Computed values

compound  case  method  remark  result
aqueous-phase scission of the indium–arsenic bond in In(OH)₂(H₂O)-AsH₂ (a molecular model for InAs) by the OH⁻ ion  explicit solvation by 3 extra waters, 1 molar etchant, hydrolytic mechanism  ωB97M-V/C-PCM//B3LYP-D4  this method missed its lab check; the metal has fewer neighbors than in many solids, so may react far more easily than its film; the metal may hold too few waters; ωB97M-V's barriers on metals are below measured ones  Gibbs energy barrier at 25 °C (largest rise from the reactants or any minimum reached first) 110.3 kJ/mol; log10 of the Eyring rate per bond in s⁻¹ (25 °C, 1 mol/L of etchant) -6.5
aqueous-phase scission of the silicon–tin bond in SiF₃-SnH₃ (a molecular model for SiGeSn) by the OH⁻ ion  with 3 extra explicit water molecules and 1 M etchant, via an associative route  PBE0-D3(BJ)/SMD//B3LYP-D4  this method missed its lab check; rough, as its top isn't a saddle  Gibbs energy barrier at 25 °C (largest rise from the reactants or any minimum reached first) 37.8 kJ/mol; log10 of the Eyring rate per bond in s⁻¹ (25 °C, 1 mol/L of etchant) 6.2
Si–C bond scission by water in the low-k SiOCH cluster model Si(OSiH₃)₃–CH₃ under aqueous conditions  pure water, 3 explicit water molecules added, via the associative pathway  DLPNO-CCSD(T)/CBS//B3LYP-D4 plus ωB97M-V/SMD solvation  this method missed its lab check  Gibbs energy barrier at 25 °C (largest rise from the reactants or any minimum reached first) 220.9 kJ/mol; log10 of the Eyring rate per bond in s⁻¹ (25 °C, in pure water) -25.9
the aqueous cleavage of the Si-H bond of SiH(SiH3)2-H (a cluster model of silicon) by HF with H3O⁺  3 further explicit waters, etchant at 1 mol/L, its parts already together, direct path with no adduct  ωB97M-V/SMD//B3LYP-D4  this method missed its lab check  Gibbs energy barrier at 25 °C (largest rise from the reactants or any minimum reached first) 101.6 kJ/mol; log10 of the Eyring rate per bond in s⁻¹ (25 °C, 1 mol/L of preassociated etchant) -5.0
the aqueous cleavage of the Si-F bond of SiF3-F by NH3  3 further explicit waters, etchant at 1 mol/L, associative path  DLPNO-CCSD(T)/CBS//B3LYP-D4 plus ωB97M-V/SMD solvation  this method missed its lab check  Gibbs energy barrier at 25 °C (largest rise from the reactants or any minimum reached first) 82.8 kJ/mol; log10 of the Eyring rate per bond in s⁻¹ (25 °C, 1 mol/L of etchant) -1.7
the aqueous cleavage of the Si-Ge bond of SiH(GeH3)F-GeH3 (a cluster model of SiGe) by HF2⁻  3 further explicit waters, etchant at 1 mol/L, associative path  ωB97M-V/SMD//B3LYP-D4  this method missed its lab check; rough, as its top isn't a saddle; B3LYP-D4 and ωB97M-V disagree, so the saddle may be misplaced; ωB97M-V's barriers for Ge and SiGe are far above those from measured etch rates  Gibbs energy barrier at 25 °C (largest rise from the reactants or any minimum reached first) 46.0 kJ/mol; log10 of the Eyring rate per bond in s⁻¹ (25 °C, 1 mol/L of etchant) 4.7; log10 of the second-order Eyring rate constant per bond in L mol⁻¹ s⁻¹ (25 °C, dilute limit) 4.7
the aqueous cleavage of the Si-O bond of SiH2(OH)-OSiH3 (a cluster model of hydrogen silsesquioxane) by water  3 further explicit waters, in pure water, an alternative to the lowest path found, associative path  LC-ωPBE-D3(BJ)/SMD//B3LYP-D4  this method missed its lab check; the vibrations don't confirm a saddle  Gibbs energy barrier at 25 °C (largest rise from the reactants or any minimum reached first) 84.9 kJ/mol
HF-mediated Ge–O bond scission in the GeO₂ model cluster Ge(OGeH₃)(OH)₂-OGeH₃ in water  with 3 extra explicit water molecules and 1 M etchant, via an associative route  ωB97M-V/SMD//B3LYP-D4  this method missed its lab check  Gibbs energy barrier at 25 °C (largest rise from the reactants or any minimum reached first) 42.2 kJ/mol; log10 of the Eyring rate per bond in s⁻¹ (25 °C, 1 mol/L of etchant) 5.4; log10 of the second-order Eyring rate constant per bond in L mol⁻¹ s⁻¹ (25 °C, dilute limit) 5.4
the aqueous cleavage of the Si-N bond of Si(NH2)2F-NH2 (a cluster model of silicon nitride) by HF with H3O⁺  3 further explicit waters, etchant at 1 mol/L, its parts already together, associative path  ωB97M-V/SMD//B3LYP-D4  this method missed its lab check; a lower path may exist; ωB97M-V's Si-N barriers are far below those from measured etch rates  Gibbs energy barrier at 25 °C (largest rise from the reactants or any minimum reached first) 51.9 kJ/mol; log10 of the Eyring rate per bond in s⁻¹ (25 °C, 1 mol/L of preassociated etchant) 3.7
the aqueous cleavage of the Si-O bond of Si(CH3)3-OSiH3 (a cluster model of a low-k organosilicate) by water (helped by H2SO4)  3 further explicit waters, etchant at 1 mol/L, its parts already together, an alternative to the lowest path found, direct path with no adduct  ωB97M-V/SMD//B3LYP-D4  this method missed its lab check  Gibbs energy barrier at 25 °C (largest rise from the reactants or any minimum reached first) 90.6 kJ/mol
the aqueous cleavage of the Si-O bond of SiF3-OSiH3 (a cluster model of SiO2) by H3PO4 with H3O⁺  3 further explicit waters, etchant at 1 mol/L, its parts already together, associative path  ωB97M-V/C-PCM//B3LYP-D4  this method missed its lab check; rough, as its top isn't a saddle  Gibbs energy barrier at 25 °C (largest rise from the reactants or any minimum reached first) 66.4 kJ/mol; log10 of the Eyring rate per bond in s⁻¹ (25 °C, 1 mol/L of preassociated etchant) 1.2
H₂SO₄-mediated Mo–O bond scission in the MoO₃ model cluster MoO₂(OH)-OMoO₂OH in water  via initial addition of the incoming ligand to the metal, 1 M etchant as a preformed complex, 3 added explicit waters  PBE0-D3(BJ)/SMD//B3LYP-D4  this method missed its lab check; rough, as its top isn't a saddle; the metal has fewer neighbors than in many solids, so may react far more easily than its film; the metal may hold too few waters; ωB97M-V's barriers on metals are below measured ones; forms with a further bridge, which can be much lower, were left out  Gibbs energy barrier at 25 °C (largest rise from the reactants or any minimum reached first) 31.1 kJ/mol; log10 of the Eyring rate per bond in s⁻¹ (25 °C, 1 mol/L of preassociated etchant) 7.4
the aqueous cleavage of the Zr-N bond of ZrF3-NHZr(OH)3 (a cluster model of the oxidised surface of a nitride of Zr) by HCl  3 further explicit waters, etchant at 1 mol/L, its parts already together, a path on which the metal first binds the new group  PBE0-D3(BJ)/SMD//B3LYP-D4  this method missed its lab check; the metal has fewer neighbors than in many solids, so may react far more easily than its film; the metal may hold too few waters; ωB97M-V's barriers on metals are below measured ones; forms with a further bridge, which can be much lower, were left out  Gibbs energy barrier at 25 °C (largest rise from the reactants or any minimum reached first) 58.0 kJ/mol; log10 of the Eyring rate per bond in s⁻¹ (25 °C, 1 mol/L of preassociated etchant) 2.6
the aqueous cleavage of the Si-N bond of Si(CH3)(OH)2-NHSiH3 (a cluster model of SiCN) by water  3 further explicit waters, in pure water, an alternative to the lowest path found, associative path  ωB97M-V/SMD//B3LYP-D4  this method missed its lab check; ωB97M-V's Si-N barriers are far below those from measured etch rates  Gibbs energy barrier at 25 °C (largest rise from the reactants or any minimum reached first) 103.7 kJ/mol
H₃PO₄-mediated Si–N bond scission in the SiCN model cluster Si(NH₂)₃-NHSi(CH₃)₃ in water  with 3 extra explicit water molecules and 1 M etchant, via an associative route  ωB97M-V/C-PCM//B3LYP-D4  this method missed its lab check; probably overstates the barrier, as another protonated group would leave first; ωB97M-V's Si-N barriers are far below those from measured etch rates  Gibbs energy barrier at 25 °C (largest rise from the reactants or any minimum reached first) 41.6 kJ/mol; log10 of the Eyring rate per bond in s⁻¹ (25 °C, 1 mol/L of etchant) 5.5
aqueous-phase scission of the silicon–oxygen bond in Si(OH)₂F-OSiH₃ (a molecular model for SiO₂) by the OH⁻ ion  with 3 extra explicit water molecules and 1 M etchant, via an associative route  ωB97M-V/C-PCM//B3LYP-D4  this method missed its lab check  Gibbs energy barrier at 25 °C (largest rise from the reactants or any minimum reached first) 46.3 kJ/mol; log10 of the Eyring rate per bond in s⁻¹ (25 °C, 1 mol/L of etchant) 4.7